r2SCAN+rVV10 gives C12H12Br2HgN2 in P-1, no. 2 an energy above the convex hull of 192 meV atom⁻¹, a crystal binding energy relative to isolated atoms of 4.72 eV per atom, a density of 2.75 g cm⁻³ and a heat of formation with spin-orbit effects included of -0.100 eV per atom.
r²SCAN predicts that the (110) surface of SrGa2B2O7 in Cmcm (ending in O over GaO2, from the bulk band edges) has a valence band maximum below the vacuum level of 7.0 eV.